First-principles data

## bare (001) surface of C54-TiSi2, surface Si atom (bonded to 4 Ti and Si, and to Ru of the adsorbate; 0.1 Å above the adsorbate-free surface's top heavy atom) beside intact adsorbed RuCp2, coverage 0.64 × 10¹⁴ cm⁻²
r2SCAN+rVV10 results
remark: the thin slab distorts; the surface is metastable, as it has a lower form; partly dissociated, with a bond stretched by over 18%
minimum Si–Ti bond length: 2.57 Å
maximum bond distance r_max(Si–Ti): 2.88 Å
bonded Si–Si distance: 2.60 Å
surface–adsorbate Si–Ru bond length: 2.34 Å